{"compound": "polar Pca2₁ HfO2 with cation-site fractions of 12.5% Y and 12.5% Nb", "system": "no applied stress, random alloy modelled by one Hf24Y4Nb4O64 SQS, single-domain, axis convention: 1 the longest axis, 3 parallel to P on the fluorite-referenced branch", "method": "r²SCAN+rVV10", "remark": "not checked against measurements", "second-order elastic constant C44 [GPa]": 90, "second-order elastic constant C55 [GPa]": 87, "second-order elastic constant C66 [GPa]": 129}
{"compound": "cadmium-doped Hf0.5Zr0.5O2 in the polar Pca2_1 phase, Cd on 6.25% of cation sites with compensating V_O on 3.12% of O sites", "system": "no applied stress, random alloy modelled by one Hf15Zr15Cd2O62 SQS, single-domain, axis convention: 1 the longest axis, 3 parallel to P on the fluorite-referenced branch", "method": "r²SCAN", "remark": "not checked against measurements", "second-order elastic constant C44 [GPa]": 80, "second-order elastic constant C55 [GPa]": 75, "second-order elastic constant C66 [GPa]": 106}
{"compound": "aluminum-doped ZrO2 in the polar Pca2_1 phase, Al on 18.8% of cation sites with compensating V_O on 4.69% of O sites", "system": "no applied stress, random alloy modelled by one Zr26Al6O61 SQS, single-domain, axis convention: 1 the longest axis, 3 parallel to P on the fluorite-referenced branch", "method": "DFT-LDA", "remark": "not checked against measurements; the polar phase is strongly distorted", "second-order elastic constant C44 [GPa]": 47, "second-order elastic constant C55 [GPa]": 53, "second-order elastic constant C66 [GPa]": 80}
{"compound": "erbium-doped ZrO2 in the polar Pca2_1 phase, Er on 18.8% of cation sites with compensating V_O on 4.69% of O sites", "system": "no applied stress, random alloy modelled by one Zr26Er6O61 SQS, single-domain, axis convention: 1 the longest axis, 3 parallel to P on the fluorite-referenced branch", "method": "HSE", "remark": "not checked against measurements; the polar phase is strongly distorted; a more distorted form of the stress-free polar phase is lower", "second-order elastic constant C44 [GPa]": 65, "second-order elastic constant C55 [GPa]": 53, "second-order elastic constant C66 [GPa]": 75}
{"compound": "aluminum-doped ZrO2 in the polar Pca2_1 phase, Al on 6.25% of cation sites with compensating V_O on 1.56% of O sites", "system": "(001)-oriented film, ε = -3% (biaxial), one Zr30Al2O63 special quasirandom structure, monodomain, x1 along the long cell axis, x3 along P referenced to fluorite", "method": "r²SCAN+rVV10", "remark": "not checked against measurements", "second-order elastic constant C44 [GPa]": 74, "second-order elastic constant C55 [GPa]": 79, "second-order elastic constant C66 [GPa]": 124}
{"compound": "polar orthorhombic (Pca21) ZrO2 with Ca on 3.12% of the cation sites and compensating vacancies on 1.56% of the O sites", "system": "(111) film at -2% biaxial strain, one quasi-random Zr31CaO63 cell, single domain, axis 1 the long one and 3 along the polarization as counted from fluorite", "method": "r²SCAN+rVV10", "remark": "not checked against measurements", "second-order elastic constant C44 [GPa]": 86, "second-order elastic constant C55 [GPa]": 87, "second-order elastic constant C66 [GPa]": 121}
{"compound": "polar Pca2₁ Hf0.5Zr0.5O2 with cation-site fractions of 6.25% Ca and 6.25% W", "system": "no applied stress, random alloy modelled by one Hf14Zr14Ca2W2O64 SQS, single-domain, axis convention: 1 the longest axis, 3 parallel to P on the fluorite-referenced branch", "method": "r²SCAN+rVV10", "remark": "not checked against measurements", "second-order elastic constant C44 [GPa]": 86, "second-order elastic constant C55 [GPa]": 85, "second-order elastic constant C66 [GPa]": 122}
{"compound": "lead-doped ZrO2 in the polar Pca2_1 phase, Pb on 9.38% of cation sites with compensating V_O on 4.69% of O sites", "system": "no applied stress, random alloy modelled by one Zr29Pb3O61 SQS, single-domain, axis convention: 1 the longest axis, 3 parallel to P on the fluorite-referenced branch", "method": "GGA-PBEsol", "remark": "not checked against measurements", "second-order elastic constant C44 [GPa]": 68, "second-order elastic constant C55 [GPa]": 62, "second-order elastic constant C66 [GPa]": 80}